{"compound": "sinoite (Si2N2O)", "system": "oxygen divacancy, charge +2, atom: N with 3 Si at 1.65 to 1.77 Å, 2.7 Å from the defect", "method": "HSE06 ΔSCF on r²SCAN geometries", "remark": "such values missed their lab check", "N 1s XPS chemical shift relative to the defect-free host [eV]": 2.04}
{"compound": "pristine α-Al2O3(0001)", "system": "N atom (bonded to H, C and Si, and to Al of the surface; one of 2 alike) of intact adsorbed SiH2(NHtBu)2, coverage 0.73 × 10¹⁴ cm⁻²", "method": "r²SCAN ΔSCF on r²SCAN+rVV10 geometries", "remark": "not checked against measurements; partly dissociated, with a bond stretched by over 18%; a bond of the surface opens", "core-level N 1s binding-energy shift (relative to N bonded to H, C and Si in gaseous SiH2(NHtBu)2) [eV]": -0.11, "initial-state part of the N 1s shift (relative to N bonded to H, C and Si in gaseous SiH2(NHtBu)2) [eV]": 0.85, "final-state (screening) part of the N 1s shift (relative to N bonded to H, C and Si in gaseous SiH2(NHtBu)2) [eV]": -0.96}
{"compound": "β-Si3N4", "system": "carbon at an interstitial site, charge -2, on the N site with 3 Si at 1.73 to 1.74 Å, atom: N with 1 C at 1.50 Å and 3 Si at 1.76 to 2.05 Å, part of the defect", "method": "PBEsol ΔSCF on r²SCAN geometries", "remark": "such values missed their lab check", "N 1s BE shift referenced to the mean over N sites in the pristine host [eV]": -2.15}
{"compound": "hexagonal GaN", "system": "tungsten at an interstitial site, charge +4, atom: N with 1 W at 1.78 Å and 3 Ga at 2.02 to 2.18 Å, 1.8 Å from the defect", "method": "HSE06 ΔSCF on r²SCAN geometries", "remark": "such values missed their lab check", "N 1s XPS chemical shift relative to the defect-free host [eV]": 2.80}
{"compound": "bare m-ZrO2(-111) surface", "system": "N atom (in C3H10NSi; bonded to H and Si, and to 2 Zr of the surface) of reacted SiMe3(NHSiMe3) (split into C3H9Si (on O) and C3H10NSi (on Zr)), coverage 0.75 × 10¹⁴ cm⁻²", "method": "PBEsol ΔSCF on r²SCAN+rVV10 geometries", "remark": "not checked against measurements; other products may be lower", "core-level N 1s binding-energy shift (relative to N bonded to H and 2 Si in gaseous SiMe3(NHSiMe3)) [eV]": -1.16}
{"compound": "bare, unpassivated (110) RuAl", "system": "N atom (bonded to H, C and N) of intact adsorbed benzotriazole, coverage 1.00 × 10¹⁴ cm⁻²", "method": "PBEsol ΔSCF on r²SCAN+rVV10 geometries", "remark": "not checked against measurements", "core-level N 1s binding-energy shift (relative to N bonded to H, C and N in gaseous benzotriazole, after adding the adsorbate-free surface's work function) [eV]": -1.93}
{"compound": "α-cristobalite SiO2(101) with 4.9 single silanols per nm²", "system": "N atom (in C6H18HfN3; bonded to 2 C and Hf; one of 2 alike) of the adsorbed product of the step O-Hf(NEtMe)3* + NH3 → O-Hf(NH2)(NEtMe)2* + HNEtMe (earlier: Hf(NEtMe)4 binds at O-H and loses NEtMe as HNEtMe), coverage 0.61 per nm²", "method": "PBEsol ΔSCF on r²SCAN+rVV10 geometries", "remark": "not checked against measurements; the product may have lower forms", "XPS chemical shift of N 1s referenced to N bonded to 2 C and one Hf in TEMAHf vapor [eV]": 0.08}
{"compound": "bare m-HfO2(-111) surface", "system": "N atom (in C6H16NSi; bonded to 2 C and Si) of reacted SiH3(NiPr2) (split into C6H16NSi (on O) and H (on Hf)), coverage 0.76 × 10¹⁴ cm⁻²", "method": "r²SCAN ΔSCF on r²SCAN+rVV10 geometries", "remark": "not checked against measurements; other products may be lower", "shift in N 1s binding energy from that of N bonded to 2 C and Si in SiH3(NiPr2) vapor [eV]": -0.03, "initial-state part of the N 1s shift (relative to N bonded to 2 C and Si in gaseous SiH3(NiPr2)) [eV]": 1.18, "final-state (screening) part of the N 1s shift (relative to N bonded to 2 C and Si in gaseous SiH3(NiPr2)) [eV]": -1.21}
{"compound": "bare, unpassivated (100) TiN", "system": "N atom (bonded to N, and to Ti of the surface) of intact adsorbed N2O, coverage 0.86 × 10¹⁴ cm⁻²", "method": "r²SCAN ΔSCF on r²SCAN+rVV10 geometries", "remark": "not checked against measurements; at best metastable, as a reacted form is lower", "N 1s binding energy shift relative to N bonded to N in gas-phase N2O, after adding the work function of the adsorbate-free surface [eV]": -8.10, "N 1s core-level shift in the initial-state approximation (referenced to N bonded to N in gas-phase N2O, with the pre-adsorption work function added) [eV]": -2.97, "final-state contribution to the N 1s core-level shift relative to N bonded to N in gas-phase N2O after adding the work function of the adsorbate-free surface [eV]": -5.13}
{"compound": "pristine iridium (111) substrate", "system": "N atom (bonded to 2 C and Zr; one of 2 alike) of intact adsorbed Zr(NMe2)4, coverage 0.98 × 10¹⁴ cm⁻²", "method": "PBEsol ΔSCF on r²SCAN+rVV10 geometries", "remark": "not checked against measurements", "N 1s binding energy shift relative to N bonded to 2 C and Zr in gas-phase Zr(NMe2)4, with the work function of the adsorbate-free surface added [eV]": 0.19}
{"compound": "non-crystalline InGaZnO4 carrying 6.9 OH per nm² of surface", "system": "N atom (in C8H25N4Zr; bonded to 2 C and Zr, and to Ga of the surface) of reacted Zr(NMe2)4 (turned into C8H25N4Zr (with H from the slab, on Ga and O)), coverage 0.86 × 10¹⁴ cm⁻²", "method": "r²SCAN ΔSCF on r²SCAN+rVV10 geometries", "remark": "not checked against measurements; one small patch, and a learned potential made the glass; the surface is metastable, as it has a lower form; other products may be lower", "N 1s binding energy shift with respect to N bound to 2 C and one Zr in gas-phase TDMAZr [eV]": 0.46, "N 1s initial-state CLS (vs. N bonded to 2 C and Zr in gas-phase TDMAZr) [eV]": 1.32, "final-state (screening) part of the N 1s shift (relative to N bonded to 2 C and Zr in gaseous Zr(NMe2)4) [eV]": -0.86}
{"compound": "pristine aluminum (111) substrate", "system": "N atom (bonded to 2 H and C, and to Al of the surface) of intact adsorbed aniline, coverage 0.91 × 10¹⁴ cm⁻²", "method": "PBEsol ΔSCF on r²SCAN+rVV10 geometries", "remark": "not checked against measurements", "core-level N 1s binding-energy shift (relative to N bonded to 2 H and C in gaseous aniline, after adding the adsorbate-free surface's work function) [eV]": -0.41}
{"compound": "Ru(0001) with a quarter monolayer of atomic oxygen adsorbed at hcp hollows in a (2×2) arrangement", "system": "N atom (bonded to 2 C and Mo, and to Ru of the surface; one of 2 alike) of intact adsorbed Mo(NMe2)4, coverage 0.99 × 10¹⁴ cm⁻²", "method": "PBEsol ΔSCF on r²SCAN+rVV10 geometries", "remark": "not checked against measurements; partly dissociated, with a bond stretched by over 18%", "core-level N 1s binding-energy shift (relative to N bonded to 2 C and Mo in gaseous Mo(NMe2)4, after adding the adsorbate-free surface's work function) [eV]": 0.10}
{"compound": "wurtzite AlN", "system": "oxygen-on-nitrogen substitution neighboring a gallium-on-aluminum substitution, charge +1, atom: N with 3 Al at 1.89 to 1.90 Å and 1 Ga at 1.90 Å, 1.9 Å from the defect", "method": "HSE06 ΔSCF on r²SCAN geometries", "remark": "such values missed their lab check", "N 1s XPS chemical shift relative to the defect-free host [eV]": 0.74}
{"compound": "Si3N4 on Si(001)", "system": "N atom (bonded to 3 Si at 1.74 to 1.76 Å; 5.9 Å from the defect's centre; 0.8 Å into the amorphous Si3N4 from the interface) at a Si vacancy with added 2 H (charge -1; spin moment 1 μB; 4.3 Å into the Si from the interface) in a stack", "method": "HSE06 ΔSCF", "remark": "atoms' shifts narrowly missed their lab check; one small model of the interface; the mean of any spin-split line", "XPS binding-energy shift of N 1s from the same atom's defect-free value [eV]": -0.29}
{"compound": "bare Rh(111)", "system": "N atom (in N2; bonded to N, and to Rh of the surface) of reacted N2O (split into N2 (on Rh) and O (on Rh)), coverage 1.01 per nm²", "method": "r²SCAN ΔSCF on r²SCAN+rVV10 geometries", "remark": "not checked against measurements; other products may be lower", "N 1s binding energy shift relative to N bonded to N in gas-phase N2O, after adding the work function of the adsorbate-free surface [eV]": -2.87, "N 1s core-level shift in the initial-state approximation (referenced to N bonded to N in gas-phase N2O, with the pre-adsorption work function added) [eV]": 1.31, "final-state contribution to the N 1s core-level shift relative to N bonded to N in gas-phase N2O after adding the work function of the adsorbate-free surface [eV]": -4.18}
{"compound": "bare W(110)", "system": "N atom (in C8H23HfN4; bonded to 2 C and Hf) of reacted Hf(NMe2)4 (split into C8H23HfN4 (on W) and H (on W)), coverage 0.88 per nm²", "method": "RPBE ΔSCF on r²SCAN+rVV10 geometries", "remark": "not checked against measurements; other products may be lower; the hole is probably overscreened in this small cell; a charge-transfer final state, so the main line may lie higher", "N 1s core-level shift relative to N bonded to 2 C and Hf in gas-phase Hf(NMe2)4 (adsorbate-free surface's work function added) [eV]": -0.06}
{"compound": "p(2×2) asymmetric-dimer reconstruction of clean Ge(100)", "system": "N atom (in C6H18HfN3; bonded to 2 C and Hf; one of 2 alike) of the adsorbed product of the step Hf(NMe2)4 → Hf(NMe2)3* + NMe2*, coverage 0.78 × 10¹⁴ cm⁻²", "method": "HSE06 ΔSCF on r²SCAN+rVV10 geometries", "remark": "not checked against measurements; the product may have lower forms", "N 1s CLS vs. the N site with one Hf and 2 C as bonded neighbours in gas-phase TDMAHf [eV]": 0.21}
{"compound": "p(2×2) asymmetric-dimer reconstruction of clean Si(100)", "system": "N atom (bonded to 2 C and Sn; N-C 1.45 Å, N-Sn 2.04 Å) of intact adsorbed Sn(NMe2)4, coverage 0.85 × 10¹⁴ cm⁻²", "method": "r²SCAN ΔSCF on r²SCAN+rVV10 geometries", "remark": "not checked against measurements; at best metastable, as a reacted form is lower", "N 1s CLS w.r.t. N coordinated to 2 C and 1 Sn in a free Sn(NMe2)4 molecule [eV]": -0.20, "ΔBE_initial(N 1s) vs. N bonded to 2 C and Sn in Sn(NMe2)4(g) [eV]": 1.04, "final-state (screening) part of the N 1s shift (relative to N bonded to 2 C and Sn in gaseous Sn(NMe2)4) [eV]": -1.24}